We ran r²SCAN on the (B_Si–Sn_Si) defect complex in Si (C3v-symmetric defect, net charge -1) and found that its mean distance from B to 3 Si neighbours (for the defect's B, 64-site cell, one k-point) is 2.060 Å and its net spin moment is 0 μB.